Q: What does harmonic transition-state theory on RPBE//rev-vdW-DF2 give for breakdown of Si(CH3)(OH) already adsorbed on tungsten (110) into SiCH3* and OH*?
A: The log10 of the forward rate constant in s⁻¹ at 200 °C is 11.5, the log10 of the forward rate constant in s⁻¹ at 300 °C is 11.8, the log10 of the forward rate constant in s⁻¹ at 400 °C is 11.9 and the log10(k_rev/s⁻¹) at 300 °C, per site at unit coverages is 5.7.

Q: What does r2SCAN meta-GGA give for an O atom (bonded to 2 In and 1 Ga; 3.58 Å from the defect) at an O vacancy holding one H (charge +1; as H on metal; the missing O was bonded to 2 In and 1 Ga; nearest metals In at 2.1 Å, In at 2.1 Å, Ga at 2.8 Å, Zn at 3.7 Å and Ga at 3.9 Å) in a-InGaZnO (In:Ga:Zn = 2:1:1) (remark: such values missed their lab check; a learned potential made the glass; includes a lasting rearrangement of the glass)?
A: The electric quadrupole coupling constant C_Q of the O-17 nucleus is 5.60 MHz and the η_Q is 0.42.

Task: estimate the scalar-relativistic r2SCAN result for a pair of neutral Tc and Cd atoms in vacuum (lowest state found, impact parameter b = 0, vs. E_cm) (remark: not checked against measurements; r2SCAN's free Tc atom has a configuration that isn't the lowest in CCSD(T)).
Answer: apsis of the collision at 1 eV 2.197 Å, apsis of the collision at 3 eV 2.017 Å, apsis of the collision at 10 eV 1.756 Å, apsis of the collision at 30 eV 1.492 Å and apsis of the collision at 100 eV 1.185 Å

Q: What does HSE06 hybrid DFT give for •Si≡(Ge,O,Si) dangling bond near the interface of the HfO2/SiO2/Si0.5Ge0.5(001) stack with the Si0.5Ge0.5 strained to Si (0.7 Å into the Si0.5Ge0.5 from interface 1, the upper (001) face of Si0.5Ge0.5 against SiO2, total charge 0, reaction: Si• + H2 → Si-H + H) (remark: one path at one site in one model; the released atom ends up bonded, not free; this method missed its lab check)?
A: The barrier for the forward reaction is 0.90 eV, the back-reaction barrier, E_b,rev is 0.72 eV and the ΔE = E_final − E_initial is 0.18 eV.

Task: estimate the r2SCAN on HSE06 geometries result for substitutional calcium on the indium site (CaIn) in cubic In2O3 (charge 0, spin 1/2, on the In site with 6 O at a mean 2.18 Å, about C1 symmetry, nucleus: O with 2 In at 2.16 to 2.23 Å and 1 Ca at 2.42 Å, with the most spin) (remark: a lower, rearranged state exists).
Answer: C_Q(¹⁷O) -11.0 MHz and net spin within the atom's Voronoi cell 0.642 electrons

Q: What does HSE06 + transition-state theory with r2SCAN prefactors give for hydrogen interstitial defect in amorphous In-Ga-Zn oxide of metal composition In:Ga:Zn = 1:4:1 (174-atom cell, configuration 5) (remark: a learned potential made the glass; the activation energy is too high, to judge by measurements)?
A: The activation energy of diffusion for the defect in the +1 charge state, 100–400 °C is 1.56 eV and the log₁₀(D₀ / cm² s⁻¹) for charge state +1, 100–400 °C is -0.6.

Q: What does RPBE give for Al2 Au1 [Fm-3m] (CaF2-type, under uniaxial tensile stress along [111]) (remark: not checked against measurements)?
A: The engineering strain at the peak of the tensile stress–strain curve is 22.5 %.

Q: What does r2SCAN+rVV10 give for the etch step (*O)Si(OH)3 + H2O(g) → *OH + Si(OH)4(g) (H2O breaking the last Si-O back bond; once the site has reacted with 1 H2O) on a-SiO2 with 4.1 OH/nm² (Si site with initial Si–O bond lengths of 1.61, 1.62, 1.63 and 1.64 Å, cell area 1.45 nm²) (remark: one patch of a glass that a learned potential made; one site of one small amorphous model; the surface is metastable, as it has a lower form)?
A: The change in zero-point energy from the adsorbed state to the transition state is -0.10 eV, the ΔZPE of the transition state relative to the separated reactants is 0.01 eV, the change in zero-point energy on adsorption, before reaction is 0.11 eV and the zero-point vibrational energy correction to the overall reaction energy, separated reactants to separated products is 0.00 eV.

Task: estimate the r2SCAN+rVV10 result for wurtzite AlN with 33.3% Lu on the cation sublattice ((0001) film, +2% epitaxial strain, one Al32Lu16N48 SQS supercell).
Answer: Bader charge of Al (average) 2.48 e, Bader charge of Lu (average) 1.93 e and Bader charge of N (average) -2.30 e

Q: What does RPBE//rev-vdW-DF2 give for Ta(N(CH3)2)3N adsorbed on N-terminated ε-TaN(10-11) (remark: the same calculation in rev-vdW-DF2 missed its lab check)?
A: The reaction energy to form it from solid tantalum and gaseous CH4, NH3 and H2 is 3.93 eV.

Q: What does HSE06 on r2SCAN geometries give for Hg substituting for Zn at an IDB*-type inversion domain boundary on (10-10) in O1 Zn1 [P6_3mc] (in the q = 0 charge state) (remark: not checked against measurements)?
A: The segregation energy at the site closest to the fault plane (negative = bound) is -0.067 eV.

Q: What does GGA-PBEsol give for the band of the umbrella of CH3 bonded to C (mixed with the wag of CH2 bonded to C and N; 4 modes per cell) at the reacting site after the step N-H* + Hf(NEtMe)4 → N-Hf(NEtMe)3* + HNEtMe on β-Si3N4(0001) (NH2: 6.0 nm⁻², NH: 6.0 nm⁻²) (A_cell = 1.5 nm²) (remark: such values missed their lab check in r2SCAN+rVV10; the product may have lower forms)?
A: The harmonic vibrational frequency (intensity-weighted average) is 1318 1/cm.

Task: estimate the HSE06-D3//r2SCAN+rVV10 result for O3 adsorbed on amorphous Al2O3 with 7.2 F per nm² (coverage 0.90 per nm², intact) (remark: not checked against measurements; the gap nearly closes, so it's sensitive to the cell and method; one small patch, and a learned potential made the glass; the surface is metastable, as it has a lower form).
Answer: adsorption energy E_ads (negative = exothermic) -0.54 eV

Task: estimate the r2SCAN on r2SCAN+rVV10 geometries result for intact adsorbed imidazole on a-HfO2 (6.7 OH/nm²) (adsorbed at a surface density of 0.84 × 10¹⁴ per cm²) (remark: one small patch, and a learned potential made the glass).
Answer: ΔVL on adsorption with respect to the adsorbate-free substrate -0.32 eV

Task: estimate the r2SCAN+rVV10 result for a Cl atom (bonded to Al; accepting an H bond from O; one of 3 alike) of intact adsorbed AlCl3 on hydroxyl-terminated MgO(111) with 13.1 bridging OH groups per square nanometer (adsorbed at a surface density of 1.09 × 10¹⁴ per cm²).
Answer: Cl-Al bond distance 2.27 Å, accepted H-bond length (H···acceptor, O donor) 2.17 Å and vertical offset Δz from the highest non-H atom of the pre-adsorption surface 2.6 Å

Task: estimate the r2SCAN meta-GGA result for a free-standing 2.99 nm thick (111) film of Al [Fm-3m] (13 atomic layers, 300 K, current along [10-1], by projection on atomic spheres).
Answer: fraction of the ballistic conductance carried by layer 7 from the top 6.9 %

Task: estimate the r2SCAN+rVV10//rev-vdW-DF2 result for the loss of one F atom from adsorbed SiF4 to the Ni/Si-terminated NiSi(111) surface, leaving SiF3* and F* (remark: the same calculation in rev-vdW-DF2 missed its lab check).
Answer: activation energy from the adsorbed reactant 0.81 eV and apparent activation energy relative to the gas-phase reactant 0.54 eV

Task: estimate the GGA-PBEsol result for Ga,Ta-codoped polar orthorhombic Hf0.5Zr0.5O2 (Pca2₁) with 12.5% Ga and 12.5% Ta on the cation sites (zero stress, single Hf12Zr12Ga4Ta4O64 SQS, single domain, axis 1 ∥ long axis, axis 3 ∥ P (fluorite reference)) (remark: not checked against measurements; uncertain, as one strain is very soft; functionals disagree widely).
Answer: piezo coefficient d33 -2.2 pm/V

Task: estimate the HSE06 on r2SCAN geometries result for an O atom (bonded to 3 Ga; 2.35 Å from the defect) at interstitial H (charge -1; as H on metal; nearest metals Ga at 1.7 Å, Zn at 1.8 Å, Ga at 2.2 Å, Ga at 2.6 Å and In at 3.5 Å) in a-InGaZnO (In:Ga:Zn = 1:3:6) (remark: such values missed their lab check; a learned potential made the glass; usually not the lowest form at this charge).
Answer: electric quadrupole coupling constant C_Q of the O-17 nucleus 4.87 MHz

Q: What does r2SCAN+rVV10//rev-vdW-DF2 give for the reaction hfac* → CHC(CF3)O* + CF3CO* on Rh(211) (hfac: hexafluoroacetylacetonate) (remark: not checked against measurements; the slab's lower magnetic state isn't used)?
A: The ΔE_rxn (species adsorbed separately) is 0.05 eV.

Q: What does LAK on r2SCAN geometries give for an O atom (neighbours Zn at 1.96 Å (which has 4 O), Zn at 1.97 Å (4 O), Zn at 2.00 Å (5 O), Zn at 2.03 Å (5 O); 2.54 Å from the defect) at interstitial H (charge 0; as H on metal; nearest metals Zn at 1.8 Å, Zn at 2.4 Å, Zn at 2.4 Å, Zn at 2.7 Å and Zn at 3.1 Å) in a-InGaZnO (In:Ga:Zn = 1:1:2) (remark: a learned potential made the glass; this form is never the stable one in HSE06)?
A: The atomic s spin population ρ_s in the PAW sphere is 0.004 electrons and the p-electron spin moment of the atom within its PAW sphere is 0.074 electrons.

Task: estimate the PBE0-D3(BJ)/SMD//B3LYP-D4 with no outer waters result for the aqueous equilibrium [VO(OH)3] + C2H2O4 ⇌ [VO(C2O4)(OH)(H2O)2] (ligand, in any protonation state: oxalate) (remark: not checked against measurements, and ωB97M-V/SMD's mean absolute error on binding constants is 8.1 log units).
Answer: decadic logarithm of K_eq at 25 °C -1.0

Q: What does GGA-PBEsol give for wurtzite Al0.67Sc0.33N with 8.33% Y on the cation sublattice ((0001) film, -3% epitaxial strain, one Al28Sc16Y4N48 SQS supercell) (remark: the same calculation in r2SCAN+rVV10 missed its lab check)?
A: The basal-plane high-frequency permittivity ε_∞,11, 3 ∥ c is 5.69 and the ε_∞,∥ is 5.85.

Task: estimate the r2SCAN-D4/SMD//B3LYP-D4 result for the aqueous hydrolysis of the germanium model compound GeH(GeH3)2-GeH3 at the Ge-Ge bond (+3 explicit H2O, pure H2O, direct, no adduct, not the lowest path found) (remark: this method missed its lab check; rough, as a constrained structure stands in for a saddle; ωB97M-V's barriers for Ge and SiGe are far above those from measured etch rates).
Answer: effective activation Gibbs energy at 25 °C (maximum rise above the lowest preceding minimum, reactants included) 180.7 kJ/mol

Q: What does r2SCAN meta-GGA give for an In atom (with a share of the trapped electrons; neighbours O at 2.07, 2.17, 2.26 and 2.37 Å; nearest metal Ga at 2.65 Å; 1.45 Å from the defect) at an O vacancy (charge 0; the missing O was bonded to 1 In and 3 Ga; nearest metals In at 1.5 Å, Ga at 1.6 Å, Ga at 2.7 Å, Ga at 2.7 Å and Ga at 3.1 Å) in amorphous In-Ga-O with In:Ga = 1:1 (remark: not checked against measurements; a learned potential made the glass; includes a lasting rearrangement of the glass; with the core hole its sign may differ)?
A: The ΔE_B(In 1s, initial state) with respect to the pristine-film In average is 0.09 eV and the initial-state indium 1s core-electron binding energy minus that of the same atom without the defect is -0.07 eV.

Q: What does r2SCAN meta-GGA give for an O atom (neighbours Ga at 1.85 Å (which has 4 O), Ga at 1.89 Å (4 O), In at 2.03 Å (4 O); 2.65 Å from the defect) at an O vacancy (charge +1; the missing O was bonded to 1 In and 2 Ga; nearest metals Ga at 2.2 Å, In at 2.3 Å, Ga at 2.9 Å, In at 2.9 Å and Zn at 3.6 Å) in amorphous InGaZnO4 (remark: not checked against measurements; a learned potential made the glass; this form is never the stable one in HSE06)?
A: The ¹⁷O a_iso is -83.0 MHz, the principal ¹⁷O hyperfine coupling constant of smallest magnitude is -73.0 MHz, the principal ¹⁷O HFCC (middle in magnitude) is -73.0 MHz and the largest-magnitude ¹⁷O A-tensor principal component is -104 MHz.

Task: estimate the r2SCAN+rVV10 result for the reaction SiPh(OMe)3 → C9H13O3Si* + H* (by C-H scission, with the H going to the surface's N; SiPh(OMe)3 = trimethoxy(phenyl)silane) on bare TiN(100) (1.16 nm² cell).
Answer: partial charge of the reacting Ti atom at the transition state from Bader analysis 1.85 e, partial charge of the reacting N atom at the transition state from Bader analysis -1.72 e, partial charge of the reacting C atom at the transition state from Bader analysis -0.37 e and partial charge of the reacting H atom at the transition state from Bader analysis 0.33 e

Q: What does DLPNO-CCSD(T)/CBS//B3LYP-D4 plus ωB97M-V/SMD solvation give for the Si–F bond-breaking reaction of SiH3-F with water in the aqueous phase (3 additional explicit water molecules, pure water, associative mechanism) (remark: this method missed its lab check)?
A: The G_rel of the reactant complex (RC) at 25 °C, with the infinitely separated reactants set to zero is 22.2 kJ/mol, the Gibbs free energy at 25 °C of adduct intermediate Int1 referenced to the infinitely separated reactants is 21.8 kJ/mol, the Gibbs free energy of the second intermediate (adduct) relative to the separated reactants at 25 °C is 78.5 kJ/mol and the Gibbs free energy of the product complex relative to the separated reactants at 25 °C is 31.7 kJ/mol.

Task: estimate the GGA-PBEsol result for substitutional indium on the zirconium site (InZr) in monoclinic ZrO2 [P2_1/c] (in the q = -1 charge state).
Answer: distance between In and its 4th closest O neighbour 2.23 Å, In–O stretching force constant for the 4th nearest O atom 2.8 eV/Å², distance between In and its 5th closest O neighbour 2.25 Å, In–O stretching force constant for the 5th nearest O atom 2.3 eV/Å², distance between In and its 6th closest O neighbour 2.28 Å and In–O stretching force constant for the 6th nearest O atom 1.2 eV/Å²

Task: estimate the HSE06 ΔSCF result for an N atom (bonded to 3 Si at 1.70 to 1.72 Å; 2.6 Å from the defect's centre; 2.1 Å into the amorphous Si3N4 from the interface) at interstitial H (charge -1; 1.1 Å into the amorphous Si3N4 from the interface) in a stack of Si3N4/Si(001) interface (remark: atoms' shifts narrowly missed their lab check; one small model of the interface).
Answer: N 1s CLS vs. the same atom with the defect absent -0.46 eV

Q: What does r2SCAN+rVV10 give for the reaction Si-O + HF → Si-F + H-O of one molecule with one Si-O bond in a-Zn2SiO4 (at a representative 1.63 Å Si–O bond, with the attacked Si coordinated by 4 O, and the leaving O by 1 Si and 2 Zn at 122° and 129° to that bond) (remark: barely checked against measurements; a learned potential made the glass; other bonds change too; probably about 0.2 eV too low, to judge by coupled cluster on molecules; the search is unsure in glasses with a metal; the molecule is no longer intact at the start; a higher saddle may lie on the way)?
A: The activation barrier ΔE‡ referenced to the molecule's most stable precursor state at the bond is 0.10 eV.

Q: What does transition-state theory on HSE06-D3(BJ)//r2SCAN+rVV10 give for the reaction Sn (second layer) + Si (top layer) → Sn (top layer) + Si (second layer) (direct exchange between the top two layers; the two bonded atoms swap places directly, with no adatom or vacancy to help) on Si(001)-(2×1)-Cl surface with the in-plane lattice strained −1.5% from its unstrained value (lateral cell area of 2.29 nm²) (remark: not checked against measurements)?
A: The log10 of the rate coefficient for crossing the barrier, in s⁻¹, at 400 °C is -8.7, the log10 of the rate coefficient for crossing the barrier, in s⁻¹, at 600 °C is -3.4, the log10 of the rate coefficient for crossing the barrier, in s⁻¹, at 800 °C is -0.1 and the log10 of the rate coefficient for crossing the barrier, in s⁻¹, at 1000 °C is 2.2.